Simulation summary

compound, symmetry, case, lab value, theory, remark, result
MgHg2ZnS4, P3m1, -, -, GLLB-SC, -, reciprocal of the direction-averaged inverse hole effective mass 0.417 mₑ
Y2Hf2O5Se2, I4/mmm, at 4 GPa, -, r²SCAN, -, reciprocal of the direction-averaged inverse hole effective mass 0.556 mₑ
NaSbO3, No. 148, fixed NaBiO3 cell, -, GGA-PBE, doubtful, reciprocal of the direction-averaged inverse hole effective mass 5.243 mₑ
trigonal Se, No. 154, +1% axial strain in the [0001] direction, "unstrained Se (trigonal, P3121): hole mass = 1.4 m_e (density-of-states)", optB88-vdW, -, "reciprocal of the direction-averaged inverse hole effective mass 0.295 mₑ; strain energy per atom 0.492 meV atom⁻¹; σ (uniaxial, tension positive) 0.599 GPa"
MgZn2O3 (magnesium zinc oxide), No. 156, +2.4% (0001) biaxial strain, -, GGA-PBEsol, -, reciprocal of the direction-averaged inverse hole effective mass 0.754 mₑ; strain energy per atom 8.145 meV atom⁻¹; average in-plane stress (tensile positive) 4.434 GPa
ordered Sc0.5In0.375Al0.125N, No. 6, -, -, LDA, -, reciprocal of the direction-averaged inverse hole effective mass 0.476 mₑ
rutile (TiO2), -, shear strain of +1.5% between the [001] and [100] directions, "unstrained TiO2 (anatase, I41/amd): hole mass = 0.8 m_e", r²SCAN, -, reciprocal of the direction-averaged inverse hole effective mass 2.555 mₑ; strain energy per atom 0.956 meV atom⁻¹; shearing stress 1.930 GPa
Cu2HOI, No. 62, -, -, GGA-PBEsol, doubtful, reciprocal of the direction-averaged inverse hole effective mass 1.100 mₑ
Pb2ZrSnO6 (lead zirconium tin oxide), No. 160, -, -, GGA-PBE, doubtful, reciprocal of the direction-averaged inverse hole effective mass 1.855 mₑ
W2Mo2S3Se5, Cm, -1% biaxial strain in the (100) plane, -, PBE+D3(BJ), -, reciprocal of the direction-averaged inverse hole effective mass 0.886 mₑ; strain energy per atom 3.144 meV atom⁻¹; average in-plane stress (tensile positive) -2.583 GPa
CaCuV4O12 (calcium copper vanadium oxide), No. 2, +0.75% (001) biaxial strain, -, GGA-PBE, doubtful, reciprocal of the direction-averaged inverse hole effective mass 3.863 mₑ
Ga4InBN6, No. 156, -, -, r²SCAN, -, reciprocal of the direction-averaged inverse hole effective mass 0.645 mₑ
La2YScO6, Amm2, at 10 GPa, -, LDA, doubtful, reciprocal of the direction-averaged inverse hole effective mass 1.176 mₑ
InAlS3 (indium aluminum sulfide), No. 194, -, -, GGA-PBEsol, -, reciprocal of the direction-averaged inverse hole effective mass 0.822 mₑ; G_VRH 32.44 GPa; modulus of elasticity (Hill average) 86.20 GPa; elastic tensor component C11 119.1 GPa; elastic tensor component C12 82.64 GPa
InSc4B2N7, No. 8, +0.5% (001) biaxial strain, -, GGA-PBE, -, reciprocal of the direction-averaged inverse hole effective mass 0.627 mₑ; strain energy per atom 0.369 meV atom⁻¹; average in-plane stress (tensile positive) 1.145 GPa
LaY2ScO6 (lanthanum yttrium scandium oxide), No. 156, -, -, GGA-PBEsol, doubtful, reciprocal of the direction-averaged inverse hole effective mass 1.422 mₑ
MgPb2S2Se, Immm, -, -, LDA, -, reciprocal of the direction-averaged inverse hole effective mass 0.203 mₑ
ordered AlP0.25As0.5Sb0.25, No. 6, -, -, PBE+D3(BJ), -, reciprocal of the direction-averaged inverse hole effective mass 0.364 mₑ
Al3PAsSb, No. 156, -, -, GGA-PBEsol, -, reciprocal of the direction-averaged inverse hole effective mass 0.245 mₑ; G_VRH 36.37 GPa; modulus of elasticity (Hill average) 92.54 GPa; elastic tensor component C11 122.2 GPa; elastic tensor component C12 42.35 GPa
W3MoS7Se, P3m1, -0.5% uniaxial strain along [1-100], -, PBE+D3(BJ), -, "reciprocal of the direction-averaged inverse hole effective mass 0.861 mₑ; strain energy per atom 0.354 meV atom⁻¹; σ (uniaxial, tension positive) -1.164 GPa"
Ti2ZrGeO8, No. 3, "+3% strain along [010], no Poisson relaxation", -, LDA, doubtful, reciprocal of the direction-averaged inverse hole effective mass 3.445 mₑ
K2TaNbO6, Fm-3m, -, -, GGA-PBEsol, doubtful, reciprocal of the direction-averaged inverse hole effective mass 1.450 mₑ
PbCd4S5 (lead cadmium sulfide), No. 12, -, -, GGA-PBEsol, -, reciprocal of the direction-averaged inverse hole effective mass 0.456 mₑ
Ag3AsS3, No. 161, -2.4% (0001) biaxial strain, -, GGA-PBE, -, reciprocal of the direction-averaged inverse hole effective mass 0.647 mₑ; strain energy per atom 2.477 meV atom⁻¹; average in-plane stress (tensile positive) -0.754 GPa